According to r2SCAN+rVV10, Mo2Co5NiAl4 (I4/mmm) has an electronic density of states near the Fermi level (within about 0.4 eV) of 0.605 states/eV per atom.

At the r2SCAN+D3(BJ) level, CdZn6Se7 (R3m) ((0001) plane strained biaxially by -0.75%) shows a CBM effective mass of 0.13 m_e.

At the HSE06 level, KRhSe2 (R-3m) shows a calculated E_gap of 1.8 eV.

At the EV93 level, CsCl-type TiCo shows a calculated E_gap of 0.0 eV. Experiment gives it a band gap of 0 eV (a metal, no gap).

At the r²SCAN level, C18H16N2O4 (P-1) (remark: doubtful: it includes the strain energy of another functional's geometry) shows a ΔH_f of -0.2 eV/atom.

At the r²SCAN level, Nb4W2Mo3 (P-3m1) ((0001) plane strained biaxially by -1%) shows a unit-cell parameter a of 4.498 Å, a unit-cell parameter c of 8.489 Å, a mass density of 11.47 g/cc, an avg. NN distance r_NN of 2.744 Å, a shortest W–X distance (X in the first shell) of 2.737 Å and a longest W bond length in the first coordination shell of 2.867 Å.

At the LDA level, C6H4F8N2O6 (P-1) (at p = 0.5 GPa) shows a calculated E_g^dir of 4.206 eV.

According to MACE-MPA-0 (machine-learned potential), CrZn6Ga6 (C2/m) (remark: without LO-TO splitting) has a top zone-centre optical mode of 212 cm-1.

According to HSE06, TiRuRhAl (F-43m) (+2.4% biaxial strain in the (110) plane) has a mean atomic volume of 14 Å^3/atom.

At the LAK level, Ga2Al2NP3 (P3m1) shows a ΔH_f of -0.6 eV/atom.

At the MACE-MPA-0 (machine-learned potential) level, In5AlP3Sb3 (P3m1) shows a wavenumber of the lowest-lying optical phonon at the Brillouin zone centre (negative if imaginary) of 22.74 cm-1.

At the WC level, ordered Hf0.5Ti1.5CoAu (Cm) (at p = 15 GPa) shows an electronic density of states near the Fermi level (within about 0.4 eV) of 0.839 states/eV per atom.